Computed values

When Mg2SiSe4 in Fd-3m, No. 227 is calculated with optB88-vdW, the lowest ω_opt(Γ) (< 0 if imaginary) is 47.79 cm-1.
We ran hybrid DFT (HSE06) on Ga3BN2P2 in P-4m2, No. 115 (keeping the Al3BN2P2 lattice) and found that its lowest ω_opt(Γ) (< 0 if imaginary) is 123.7 cm-1.
When K2SeCl4 in I4/mmm (on the lattice of K2TeCl4) is calculated with DFT-PBEsol, the lowest ω_opt(Γ) (< 0 if imaginary) is 51.98 cm-1.
When Ga4PAs2Sb in P-42m, No. 111 is calculated with GFN1-xTB (tight binding), the lowest ω_opt(Γ) (< 0 if imaginary) is 53.66 cm-1.
When half-Heusler MgPtSb in F-43m (+1% biaxial strain in the (110) plane) is calculated with PET-OMat-S (machine-learned potential), the lowest ω_opt(Γ) (< 0 if imaginary) is 116.8 cm-1.
When vanadium selenide (V2Se) in P4/nmm, No. 129 is calculated with r2SCAN+D3(BJ), the lowest ω_opt(Γ) (< 0 if imaginary) is 42.63 cm-1.
We ran DFT-PBEsol on lead germanide (PbGe2) in P-3m1, No. 164 and found that its lowest ω_opt(Γ) (< 0 if imaginary) is 26.40 cm-1.
We ran r2SCAN+D3(BJ)-ATM on RbB2NbO6 in R-3, No. 148 (keeping the KB2NbO6 lattice) and found that its lowest ω_opt(Γ) (< 0 if imaginary) is 90.52 cm-1, its average electronic part of the relative permittivity is 3.522, its directionally averaged long-wavelength refractive index is 1.877 and its optical anisotropy Δn (n_e − n_o) is -0.292. In the lab, unstrained RbB2NbO6 (phase not stated) shows a refractive index of 1.777 (at 589 nm, middle principal value).
We ran DFT-PBEsol on InNbCu4 in F-43m and found that its lowest ω_opt(Γ) (< 0 if imaginary) is 90.29 cm-1.
When intermetallic Zr3Mg in Pmmm, No. 47 (keeping the Zr3Zn lattice) is calculated with DFT (r2SCAN), the lowest ω_opt(Γ) (< 0 if imaginary) is 118.8 cm-1.
We ran DFT (r2SCAN) on CaPbHf2O6 in Imm2 (+3% biaxial strain in the (100) plane, other dimensions held) and found that its lowest ω_opt(Γ) (< 0 if imaginary) is -59.38 cm-1, its average electronic part of the relative permittivity is 4.897 and its directionally averaged long-wavelength refractive index is 2.213.
We ran DFT (r2SCAN) on magnesium molybdenum oxide (MgMoO4) in Cmcm, No. 63 and found that its lowest ω_opt(Γ) (< 0 if imaginary) is 113.1 cm-1, its κ_l,avg (300 K) is 8.003 W/m-K and its Tr(κ_L)/3 at 300 K with zero isotopic mass variance is 8.207 W/m-K.
We ran EAM (force field) on TaW5 in Cmmm and found that its lowest ω_opt(Γ) (< 0 if imaginary) is 122.7 cm-1.
When CsRbAlInO4 in P2/m, No. 10 is calculated with DFT (r2SCAN), the lowest ω_opt(Γ) (< 0 if imaginary) is -94.35 cm-1, the average electronic part of the relative permittivity is 3.787 and the directionally averaged long-wavelength refractive index is 1.946.
When PH2F3 in Cmcm, No. 63 (pressure: 1.5 GPa) is calculated with r2SCAN+D3(BJ) (remark: doubtful: it relaxed to a cell whose proportions differ from the given one's by over 8%), the lowest ω_opt(Γ) (< 0 if imaginary) is -36.58 cm-1.
We ran PET-OMAD-S (machine-learned potential) on Ba2Zr2AsP in Imma, No. 74 and found that its lowest ω_opt(Γ) (< 0 if imaginary) is 55.94 cm-1.
When rubidium strontium bismuth bromide (RbSrBiBr6) in P312, No. 149 is calculated with CAM-B3LYP, the lowest ω_opt(Γ) (< 0 if imaginary) is 22.97 cm-1.
When Mg2EuAs2 in P-3m1 (-1% biaxial strain in the (0001) plane) is calculated with DFT (r2SCAN), the lowest ω_opt(Γ) (< 0 if imaginary) is 99.41 cm-1.
When intermetallic BaCa4Cd in P4/mmm, No. 123 (biaxially strained by -3% in the (001) plane) is calculated with HSEsol, the lowest ω_opt(Γ) (< 0 if imaginary) is 34.04 cm-1.
We ran DFT (r2SCAN) on La2Sc3P4As in Imm2, No. 44 (biaxially strained by +0.8% in the (010) plane) and found that its lowest ω_opt(Γ) (< 0 if imaginary) is 62.75 cm-1.
We ran DFT-PBEsol on lithium tantalum oxide (Li7TaO6) in R3, No. 146 (under biaxial strain of -2.25% in the (11-20) plane, other dimensions fixed) and found that its lowest ω_opt(Γ) (< 0 if imaginary) is 185.4 cm-1, its average electronic part of the relative permittivity is 3.496 and its directionally averaged long-wavelength refractive index is 1.870.
When iron aluminum oxide (FeAlO4) in P2_1/c, No. 14 (keeping the RuAlO4 lattice) is calculated with DFT (r2SCAN), the lowest ω_opt(Γ) (< 0 if imaginary) is 77.83 cm-1.
We ran DFT (r2SCAN) on Ge3Sn2S3Se2 in R3m (at 2 GPa) and found that its lowest ω_opt(Γ) (< 0 if imaginary) is 40.85 cm-1.
When LaAg3In2 in Cmmm is calculated with DFT-PBEsol, the lowest ω_opt(Γ) (< 0 if imaginary) is 17.57 cm-1, the total EPC strength λ is 0.472 and the electron mean free path (EMFP) at 300 K is 7.365 nm.
When Hf3TiCN3 in P3m1, No. 156 is calculated with PET-OMat-S (machine-learned potential), the lowest ω_opt(Γ) (< 0 if imaginary) is 77.22 cm-1.
When NaLaS2 in R-3m is calculated with MACE-MPA-0 (machine-learned potential), the lowest ω_opt(Γ) (< 0 if imaginary) is 108.2 cm-1.
When intermetallic Zr2MoAu in Fm-3m, No. 225 (biaxially strained by +3% in the (001) plane) is calculated with DFT-PBEsol, the lowest ω_opt(Γ) (< 0 if imaginary) is 113.6 cm-1.
We ran MACE-MPA-0 (machine-learned potential) on MoRuNi2 in I-4m2 and found that its lowest ω_opt(Γ) (< 0 if imaginary) is 135.2 cm-1.
When hafnium gallium arsenide (HfGaAs) in P4/nmm, No. 129 is calculated with DFT-PBEsol, the lowest ω_opt(Γ) (< 0 if imaginary) is 59.03 cm-1, the 300 K lattice-scattering resistivity in the basal plane is 27.62 uOhm cm, the phonon contribution to the c-axis resistivity at 300 K is 37.79 uOhm cm, the total EPC strength λ is 0.947 and the electron mean free path (EMFP) at 300 K is 3.706 nm.
We ran SG4 on GaAlS2Se in Cm, No. 8 (under biaxial strain of +1% in the (100) plane, other dimensions fixed) and found that its lowest ω_opt(Γ) (< 0 if imaginary) is 81.45 cm-1, its average electronic part of the relative permittivity is 6.024 and its directionally averaged long-wavelength refractive index is 2.454.
We ran PET-OMat-S (machine-learned potential) on intermetallic Fe2CoMn3 in P2/m, No. 10 (remark: not the ground state) and found that its lowest ω_opt(Γ) (< 0 if imaginary) is 118.1 cm-1.
When lithium magnesium titanium selenide (Li2MgTiSe4) in P2/m, No. 10 is calculated with DFT-PBEsol, the lowest ω_opt(Γ) (< 0 if imaginary) is -118.0 cm-1.